First-principles data

r2SCAN gives Mg2NiPdGa4 (No. 38) a CIELAB lightness L* of 79, a CIE a* of 3, a CIELAB yellow-blue coordinate b* of -2 and a chroma C* of 3.

r2SCAN gives CaMg5 (P6/mmm) a CIELAB lightness L* of 91, a CIE a* of 0.00, a CIELAB yellow-blue coordinate b* of 0.00 and a chroma C* of 1.

r2SCAN gives BaIn4Sn2 (No. 136) a CIELAB lightness L* of 89, a CIE a* of -1, a CIELAB yellow-blue coordinate b* of 1 and a chroma C* of 2.

r2SCAN predicts that CaScNi2Ge2 (No. 164) has a CIELAB lightness L* of 74, a CIE a* of 0.00, a CIELAB yellow-blue coordinate b* of 12 and a chroma C* of 12.